Computed values

Compound, System, Theory, Remark, Result
Si0.5Ge0.5(100)-2×1:H (one per dimer atom) after H→F exchange at 1.6 per nm², "recoil ejection of SiF from the surface, outward normal recoil direction for the entire SiF unit, held by 1 Si-Si and 2 Si-Ge bonds to the surface, Si 1.55 Å below the uppermost atom, 1.22 nm² slab at 0 K", DFT-r2SCAN, not checked against measurements, neutral SiF removal energy at frozen geometry 6.05 eV
"F adsorbed on clean Si(100)-p(2×2) with tilted dimers, 13.5 atoms/nm²", "reaction F(g) → F(surface), periodic surface cell, 1.18 nm² in area", rev-vdW-DF2//r2SCAN+rVV10, "r2SCAN+rVV10 missed its lab check on metals; a rebuilt layer, which a real surface needn't reach", mean energy of reaction for building up this coverage from zero -5.46 eV
amorphous In-Ga-Zn oxide (In:Ga:Zn = 5:1:3), "O atom (of a hydroxyl; neighbours In at 2.10 Å (which has 5 O), In at 2.23 Å (6 O); H at 0.969 Å; 0.97 Å from the defect) at interstitial H (charge -1; as a hydroxyl; nearest metals In at 2.5 Å, In at 2.6 Å, In at 2.6 Å, Ga at 2.7 Å and Zn at 3.0 Å)", r2SCAN ΔSCF, "a learned potential made the glass; it may ionize in a larger cell; metals trap two of the electrons, and in HSE06 such forms are almost never as stable as charge +1; without the cell's charged background, about 0.2 eV higher per unit of positive charge", O 1s core-level binding energy shift relative to the O average in the defect-free film 1.70 eV
amorphous In-Ga-Zn oxide (In:Ga:Zn = 3:2:1), "Zn atom (bonded to 5 O; 3.68 Å from the defect) at an O vacancy (charge +2; the missing O was bonded to 2 In, 1 Ga and 1 Zn; nearest metals In at 2.4 Å, In at 2.5 Å, Ga at 2.6 Å, Zn at 2.9 Å and Zn at 3.0 Å)", DFT-r2SCAN, such values missed their lab check; a learned potential made the glass, C_Q(⁶⁷Zn) 8.2 MHz; electric field gradient asymmetry parameter 0.88
pristine Ir(111) slab, "band of the rock of CH3 bonded to N (mixed with the antisymmetric N-C stretch of CH3 bonded to N; the 2nd highest in wavenumber of 3 such; 6 modes per cell) at the reacting site after the step Ti(NMe2)4 → Ti(NMe2)3* + NMe2*, computational cell 1.0 nm² in area", rev-vdW-DF2, not checked against measurements; the product may have lower forms, IR intensity per cell from the dynamic dipole normal to the surface 0.4 km/mol
gas-phase dissociative ionization e⁻ + NbCl5(NCMe) → NbCl5⁺ + MeCN + 2 e⁻, NCMe: acetonitrile, r2SCAN-D4//ωB97X-D3(BJ), not checked against measurements, "E_th (thermochemical, 0 K) 10.75 eV"
bilayer of boron phosphide on WSSe (Se-W-S from the bottom) sliding from AbA Bc to AbA Ca stacking, "stacking notation starts at the bottom, capitals mark anions, common in-plane lattice imposed on the layers", DFT (LDA), not checked against measurements, lattice parameter 3.186 Å
tetragonal strontium titanium oxide, "aluminum–magnesium defect pair (Al_Ti–Mg_Ti), charge state -1", DFT-r2SCAN, such values missed their lab check, "initial-state O 1s BE shift vs. pristine bulk (one atom, 1.0 Å from defect center) 2.07 eV; initial-state O 1s core-level binding energy shift relative to pristine bulk for an atom 2.5 Å from the defect center (3rd highest value among 3 inequivalent site types at that distance) -0.20 eV; initial-state O 1s core-level binding energy shift relative to the pristine crystal for an atom 2.5 Å from the defect center (2nd highest value among 3 inequivalent site types at that distance) -0.07 eV; O 1s binding energy shift from the defect-free crystal in the initial-state approximation, for one atom 2.5 Å from the defect centre (highest value of 3 site types at this distance) 2.35 eV; initial-state O 1s BE shift vs. pristine bulk (one atom, 2.7 Å from defect center) -0.25 eV; initial-state O 1s core-level binding energy shift relative to pristine bulk for an atom 2.8 Å from the defect center (3rd highest value among 3 inequivalent site types at that distance) -0.36 eV"
bare surface of amorphous InGaZnO4, "band of the Al-O stretch of O bonded to Al and three Zn (mixed with the motion of the slab's own bonds; one mode per cell) at the reacting site before the step AlMe2* → AlMe* + Me* (earlier: AlMe3 monomer dissociates at its bond to Me), computational cell 1.2 nm² in area", rev-vdW-DF2, "such values missed their lab check in r2SCAN+rVV10; one small patch, and a learned potential made the glass", vibrational frequency in the harmonic approximation 642 cm⁻¹
low-cristobalite SiO2 (101) facet terminated by single silanols at 4.9/nm², "V atom (in C6H18N3V; bonded to 3 N, and to O of the surface) of the adsorbed product of the step O-H* + V(NMe2)4 → O-V(NMe2)3* + HNMe2, adsorbed at a surface density of 0.61 × 10¹⁴ per cm²", PBEsol ΔSCF on r2SCAN+rVV10 geometries, "its lab check passed, but had no case like this; its calibration, in a metal, may not carry over; the product may have lower forms; about the mean of a spin-split line; less sure for a transition metal in a compound", "V 2p3/2 binding energy (referenced to the vacuum level of the adsorbate-free surface, calibrated to one measured line) 519.87 eV"
a-In-Zn-O (cation ratio In:Zn = 1:3), "O atom (bonded to 3 In and 1 Zn; 3.76 Å from the defect) at an O vacancy holding one H (charge -1; as H on metal; the missing O was bonded to 1 In and 3 Zn; nearest metals Zn at 1.3 Å, In at 2.0 Å, Zn at 2.1 Å, Zn at 2.3 Å and Zn at 3.1 Å)", LAK on r2SCAN geometries, "such values missed their lab check; a learned potential made the glass; it may ionize in a larger cell; metals trap two of the electrons, and in HSE06 such forms are almost never as stable as charge +1", ¹⁷O QCC (C_Q) 1.65 MHz
amorphous In-Ga oxide (In:Ga = 3:1), "O atom (bonded to 3 In; 2.20 Å from the defect) at an O vacancy (charge +2; the missing O was bonded to 3 In and 1 Ga; nearest metals In at 2.2 Å, Ga at 2.2 Å, In at 2.3 Å, In at 2.5 Å and In at 3.3 Å)", DFT-r2SCAN, such values missed their lab check; a learned potential made the glass; the structure isn't a minimum in HSE06, ¹⁷O QCC (C_Q) 3.44 MHz; electric field gradient asymmetry parameter 0.52